Calculated properties

compound & space group & functional & length of lattice vector a [Å] & c [Å] & crystallographic density D$_{x}$ [g/cc] & mean nearest-neighbor separation [Å] & shortest center-to-vertex distance in the Al coordination polyhedron [Å] & d$_{max}$ from Al to its first coordination shell [Å] \\
\hline
rhombohedral AlInN$_{2}$ & R$\bar{3}$m & DFT-LDA & 3.053 & 15.16 & 6.909 & 2.124 & 2.076 & 2.076 \\